Task: estimate the rev-vdW-DF2//r2SCAN+rVV10 result for the reaction [C2H5S]* + Mo(CO)6 → [C2H5S]Mo(CO)5* + CO at a full inhibitor layer of ethanethiol (bound by EtSH → C2H5S* + ½ H2; 5.9 per nm²), less one molecule per cell, on bare Mo(110) (1.54 nm² cell) (remark: not checked against measurements; the separated products may be too high).
Answer: reaction energy from the separated reactants to the separated products -0.17 eV

Q: What does RPBE//rev-vdW-DF2 give for the SiH$_{3}$SiHSiH$_{3}$* fragmentation step giving SiH$_{3}$SiH* + SiH$_{3}$* on a NiSi(111) slab with an Ni/Si mixed termination (remark: not checked against measurements)?
A: The energy of reaction with all species adsorbed separately is -0.53 eV.